Computed values

Task: estimate the r²SCAN result for AuAgPt₆ in P4/mmm, No. 123 (-1.5% (001) biaxial strain) (remark: doubtful).
Answer: energy relative to the unstrained structure 5.184 meV atom⁻¹

Task: estimate the PBEsol result for Bi₂Sr₂O₂Se₃ in C2/m, No. 12 (+1.5% (001) biaxial strain) (remark: doubtful).
Answer: m_e* 0.31 mₑ

Task: estimate the r²SCAN result for SnPt₆Ta in P4/mmm, No. 123.
Answer: elastic tensor component C33 317.9 GPa, elastic tensor component C44 56.50 GPa, polycrystalline Poisson's ratio ν (Hill average) 0.363, longitudinal sound velocity v_l (polycrystalline) 4.173 km/s, polycrystalline transverse sound velocity 1.934 km/s and Debye temperature from elastic constants 257.2 K

Task: estimate the MS0 result for TaCo2 in Fd-3m.
Answer: average DOS within approximately ±0.2 eV of the Fermi level 0.789 states/eV per atom, spin polarization near E_F 43.76 % and maximum site-projected spin moment 1.274 μ_B

In the lab, unstrained P (black phosphorus, Cmce) shows a band gap of 0.3 eV (bulk).
Task: estimate the TASK result for P in R3̄m, No. 166 (uniaxial [0001] strain of +2.4%).
Answer: computed E_g^dir 4.145 eV

Q: What does PBEsol give for ZnAgCsSe₂ in Cmme, No. 67 (remark: without LO-TO splitting)?
A: The highest Γ-point phonon frequency is 244 1/cm.

Task: estimate the PET-OMat-S+D3(BJ) (machine-learned potential) result for ZnBeTe₂ in P4̄m2, No. 115 (+0.75% (001) biaxial strain).
Answer: energy relative to the unstrained structure 0.697 meV atom⁻¹ and average in-plane normal stress (+ tensile, − compressive) 0.577 GPa

Q: What does PET-MAD-S 1.6 (machine-learned potential) give for epsilon1-Cu3Ge in Pmmn (+1% uniaxial strain along [100])?
A: The energy relative to the unstrained structure is 0.473 meV atom⁻¹ and the uniaxial normal stress (compression negative) is 1.243 GPa.

Q: What does SCAN+rVV10 give for ZnYPTe in R3̄m, No. 166 (remark: doubtful: the gap is so narrow that the bands may be crossed or inverted)?
A: The computed electronic band gap is 0.12 eV.

Q: What does r²SCAN+rVV10 give for ordered Ti₂Mo₀.₅W₀.₅SeTe₅ in Cm, No. 8 (uniaxial [010] strain of -2%)?
A: The lattice constant a is 13.98 angstrom, the unit-cell edge length b is 10.69 angstrom, the lattice parameter c is 6.325 angstrom, the mass density is 6.795 g/cm3, the mean distance to the closest neighbouring atom is 2.648 angstrom and the shortest Te–neighbor distance in the first coordination shell is 2.724 angstrom.

Task: estimate the PBEsol result for LiSc2BiO6 in R3 (R3 order with 12% unlike pairs).
Answer: Voigt–Reuss–Hill shear modulus 49.82 GPa, E_VRH 127.1 GPa, elastic tensor component C11 203.4 GPa, elastic tensor component C12 94.45 GPa, elastic tensor component C13 45.78 GPa and elastic tensor component C33 120.7 GPa

Q: What does MACE-MPA-0 (machine-learned potential) give for ordered Ba₀.₅Sr₀.₅ZrO₃ in Amm2, No. 38?
A: The volume is 15.1 Å3/atom.

Task: estimate the PBEsol result for InPd₂Y₂ in P4/mbm, No. 127 (in the unit cell of Np₂Pd₂In).
Answer: incompressibility 98 GPa

Task: estimate the r²SCAN result for Ta4Rh in I4/m (-3% biaxial strain in the (001) plane).
Answer: average DOS within approximately ±0.2 eV of the Fermi level 0.654 states/eV per atom, energy relative to the unstrained structure 31.00 meV atom⁻¹ and average in-plane normal stress (+ tensile, − compressive) -9.815 GPa

Task: estimate the PBEsol result for Nb₃C₂ in Cmcm, No. 63.
Answer: ΔE_f -0.52 eV/atom

Q: What does vdW-DF-C09 give for LaAuTiO4 in P4/nmm (at 9 GPa)?
A: The average DOS within approximately ±0.4 eV of the Fermi level is 0.101 states/eV per atom.

Task: estimate the GW (G₀W₀@HSE06) result for NbGaF₈ in Cmmm, No. 65.
Answer: computed E_g^dir 8.174 eV

Q: What does SCAN+rVV10 give for Hf2InP in P63/mmc (+1.5% biaxial strain in the (0001) plane, other dimensions held)?
A: The average DOS within approximately ±0.2 eV of the Fermi level is 0.302 states/eV per atom.

Q: What does MACE-MPA-0 (machine-learned potential) give for Al₄In₂LuY in P4/mmm, No. 123?
A: The ΔE_f is -0.36 eV/atom.

Q: What does LDA give for NiCoHfSi₃ in R3m, No. 160 (+1.5% (0001) biaxial strain)?
A: The computed electronic band gap is 0.00 eV.

Q: What does TM give for AlGa₃In₂As₆ in C222, No. 21 ((001) plane strained biaxially by +3%, remaining dimensions unchanged)?
A: The energy relative to the unstrained structure is 19.01 meV atom⁻¹ and the average in-plane normal stress (+ tensile, − compressive) is 3.945 GPa.

Q: What does r²SCAN give for ZnPb₅SeTe₅ in P3m1, No. 156?
A: The volume is 33.0 Å3/atom.

Task: estimate the r²SCANh result for IrY₆O₁₂ in R3̄, No. 148 (uniaxial [0001] strain of +4.5%).
Answer: maximum site-projected spin moment 1.738 μ_B

Task: estimate the r²SCAN result for W2CoCuAl4 in R-3m (on the lattice of Ti2CoCuAl4).
Answer: average DOS within approximately ±0.2 eV of the Fermi level 0.653 states/eV per atom